ZnAg3Sc2Mg2 in P-4m2 / rev-vdW-DF2 / density of states within about 0.2 eV of the Fermi level: 0.654 states/eV per atom
Eu2HfZrP4 in P2/m / PBEsol+U (remark: not the ground state) / density of states within about 0.2 eV of the Fermi level: 0.231 states/eV per atom / spin polarisation near the Fermi level: 33.99 % / largest spin moment on one atom: 6.634 μB